First-principles data

Formula & System & Method & Remark & Relative enthalpy ΔH at 298 K (isolated reactants taken as zero) [kJ/mol] \\
\hline
post-reaction complex for the gas-phase ligand metathesis NiCl$_2$ + AlH$_3$ → NiHCl + AlH$_2$Cl & triplet state & ωB97M-V//ωB97X-D3(BJ) & not checked against measurements & -182.3 \\
reactant complex of the gas-phase abstraction Ru(cymene)(tmm) + OH → Ru(cyclo[C(CH(CH3)2)CHCHC(CH2)CHCH])(tmm) + H2O & doublet; cymene: p-cymene, tmm: trimethylenemethane & PBE0-D3(BJ)//ωB97X-D3(BJ) & not checked against measurements & -140.1 \\
post-reaction complex in the gas-phase reaction of WF$_6$ with Si(NH$_2$)$_3$ to give WF$_5$ and SiF(NH$_2$)$_3$ & doublet; second reactant: a molecular model of a K centre, which is a threefold Si with an unpaired electron; surface modeled: silicon nitride & PBE0-D3(BJ)//ωB97X-D3(BJ) & not checked against measurements; strong spin-orbit coupling is left out & -318.3 \\
the reactant complex of the gas-phase reaction Si(CH3)2(N(CH3)2)2 + Si(OH)2(OSiH3)2 → Si(CH3)2(N(CH3)2)(OSi(OH)(OSiH3)2) + HN(CH3)2 & singlet; second reactant: a molecular model of a geminal silanol; surface modeled: silica & PW6B95-D3(BJ)//ωB97X-D3(BJ) & not checked against measurements & -45.5 \\
reaction intermediate of RhF$_6$ + SiH$_2$Cl$_2$ → RhClF$_5$ + SiH$_2$ClF (ligand exchange, gas phase) & quartet, whose only reacting bonds are the old Rh-F and the new Si-F, off the path & PW6B95-D3(BJ)//ωB97X-D3(BJ) & not checked against measurements & -92.3 \\
reactant complex of the gas-phase reaction HfCp2Cl2 + HOSiH2OSiH2OH → Hf(OSiH2OSiH2OH)CpCl2 + CpH & singlet; second reactant: a molecular model of a pair of neighbouring silanols; surface modeled: silica & PW6B95-D3(BJ)//ωB97X-D3(BJ) & not checked against measurements & -48.2 \\
gas-phase TaBr$_5$···AlH(CH$_3$)$_2$ adduct formed prior to ligand exchange to TaHBr$_4$ and Al(CH$_3$)$_2$Br & spin multiplicity 1 & r2SCAN-D4//ωB97X-D3(BJ) & not checked against measurements & -63.4 \\
the reactant complex of the gas-phase silylation ScBr3 + SiH4 → Sc(SiH3)Br2 + HBr & singlet & PW6B95-D3(BJ)//ωB97X-D3(BJ) & not checked against measurements & -42.7 \\